Calculated properties

| Compound | Symmetry | Case | measured | Method | Result |
|---|---|---|---|---|---|
| Rb2S5 | P212121, No. 19 | - | density 2.618 g/cm³ (orthorhombic) | r2SCAN+rVV10 | calculated density 2.83 g/cm³; energy relative to competing phases -17 meV atom⁻¹; E_coh 3.18 eV atom⁻¹ |
| La3Pt2 | R-3, No. 148 | - | - | r2SCAN | cell volume per atom 27.9 Å³/atom |
| CdAl4As4S | Imm2, No. 44 | (152) facet | - | r2SCAN | surface energy γ 0.76 J/m^2 |
| ZrSb | Cmcm | - | - | r2SCAN | ΔEf -0.81 eV atom⁻¹ |
| Th3P4-type Nd3S4 | - | - | formation enthalpy -388 kcal/mol, or -2.4 eV/atom (298 K) | r2SCAN | ΔEf -2.34 eV atom⁻¹ |
| V4C3 | Cmmm | - | - | r2SCAN | ħω_p (r²SCAN) 3.95 eV; line resistivity at 8 nm linewidth and 300 K (square cross-section, r2SCAN) 26.9 micro-ohm cm; r2SCAN electron-phonon resistivity at 77 K in the Ziman approximation 1.86 micro-ohm cm; r2SCAN Drude scattering time τ at 300 K 10.6 fs; phonon-limited (1/ρ)(dρ/dT) at T = 300 K from r2SCAN 0.463 % per K; resistivity ratio of the least conductive to the most conductive direction at the r2SCAN level 2.22 |
| orthorhombic MgGeN2 | Pna21 | - | - | fully quasi-harmonic phonons in HSE06 (with r2SCAN's k-mesh correction) | average linear thermal expansion coefficient at 300 K (HSE06, full QHA) 4.1 ×10⁻⁶ K⁻¹ |
| GdFeO3-type TbGaO3 | - | - | - | r2SCAN | bulk modulus B0 202 GPa |
| MgSc2S3 | I4/mmm, No. 139 | - | - | r2SCAN | ΔEf -1.94 eV atom⁻¹ |
| Ti2CuIn | I4/mmm | - | - | r2SCAN | bulk modulus B0 117 GPa |
| Sr2Mg2Zn15 | R-3m, No. 166 | - | - | r2SCAN with the coupling to phonons | Sommerfeld constant from r2SCAN with any spin-orbit coupling correction included 23.25 mJ/(mol K²) |
| NiGaMo2O8 | P1, No. 1 | - | - | r2SCAN+U | largest atom-resolved magnetic moment 1.67 μ_B; magnetisation μ0M 0.00 T; energy gain of the FM state over the most stable alternative spin configuration -27 meV per magnetic atom |
| Sc3Sb2Te | Immm, No. 71 | - | - | the Boltzmann equation for a metal (r2SCAN, scaled by Ziman's formula, with PBEsol's spin-orbit correction) | electrical resistivity due to phonon scattering at 77 K in the Ziman approximation, using r2SCAN with any correction for spin-orbit interaction 2.94 micro-ohm cm |
| CaCo2O4 | Pnma | - | - | HSE06 | theoretical band-gap energy 3.55 eV |
| Bi3InSe6 | R3m, No. 160 | (10-17) facet | - | r2SCAN+rVV10 | surface energy γ 0.49 J/m^2 |
| Ti2MoPd | P4/mmm, No. 123 | - | - | r2SCAN | ΔEf -0.43 eV atom⁻¹ |
| Cu2InGaTe4 | I-4 | - | - | r2SCAN | total magnetic moment per atom 0.00 μ_B/atom |
| Ti5Si4 | P41212, No. 92 | (101) facet | - | r2SCAN | surface energy γ 2.09 J/m^2 |
| CuGa3As2Te2 | P-4m2 | - | - | Boltzmann equation in r2SCAN | Wigner coherence term as a fraction of the total lattice thermal conductivity at 300 K (r2SCAN, Boltzmann transport) 0.42 %; lattice thermal conductivity anisotropy ratio κ_max/κ_min at 300 K (BTE, r2SCAN) 1.63; minimum over directions of the lattice thermal conductivity κl at 300 K from r2SCAN Boltzmann transport 9.34 W/m·K; average relative linewidth ⟨Γ/ω⟩ at 300 K from the r2SCAN phonon Boltzmann equation 0.69 %; average lattice thermal conductivity at 300 K from the Boltzmann transport equation with r2SCAN 13.26 W/m·K |
| Sm2CdSb4 | P-4m2 | - | - | Meep, on r2SCAN | wire-grid PER at 365 nm 32.7 dB; transmittance of the wire-grid polariser at a wavelength of 365 nm 65 % |
| Sc2O2S | P63/mmc, No. 194 | - | - | r2SCAN | bulk modulus B0 151 GPa |
| Zr2V2C3 | C2/m | - | - | linear response in r2SCAN | λep 0.39 |
| CaCu2 | Fd-3m | - | - | r2SCAN | total magnetic moment per atom 0.00 μ_B/atom |
| CrV2S4 | C2/m, No. 12 | - | - | r2SCAN | cell volume per atom 16.4 Å³/atom |